Calculated properties

We ran r2SCAN+U on TaMg2Cu3O6 [P6_3/mcm, No. 193] and found that its theoretical band gap is 2.29 eV.

When SnNiLi2O4 [P4_122, No. 91] is calculated with r2SCAN+U, the theoretical band gap is 3.38 eV.

When GaPtTiLi [F-43m, No. 216] is calculated with an optimally tuned hybrid with spin-orbit coupling, the theoretical band gap is 1.48 eV.

We ran DFT-HSE06 on W3Be2O8 [P6_3mc, No. 186] and found that its theoretical band gap is 2.72 eV.